Computed values

The (001) facet of Nd3SbO7 (Cmcm, orthorhombic) was studied in DFT (r2SCAN), where its surface energy equals 1.28 J/m2.
Within DFT (r2SCAN), the (310) facet of La2MgPd2 (P4/mbm, tetragonal) is found to have a work function of 3.13 eV.
NaErTi2O6 (Pmn21, orthorhombic) was studied in DFT (r2SCAN), where its density equals 5.85 g/cm³ and its energy above competing phases equals -4 meV/atom.
Within r2SCAN+rVV10, chalcopyrite CdGeAs2 is found to have a density of 5.58 g/cm³, an energy above competing phases of -15 meV/atom and a cohesive energy of 3.01 eV/atom. In the lab, it shows a density of 5.6 g/cm³ (chalcopyrite, 298 K, crystalline).
Within r2SCAN+rVV10, the (121) facet of KRhCd3 (Imma, orthorhombic) (remark: perhaps lowered by a distortion) is found to have a surface energy of 0.77 J/m2.
PdTlAs (C2/m, monoclinic) was studied in DFT (r2SCAN), where its magnetic moment equals 0.00 μB/atom.
Within DD-r2SCANH with spin-orbit coupling, SrBi4O8 (P-1, triclinic) is found to have an excess of the least direct gap over the band gap by DD-r2SCANH of 0.12 eV.
Within DFT (r2SCAN), the (131) facet of Nb3Be2B4 (Cmmm, orthorhombic) is found to have a surface energy of 2.73 J/m2.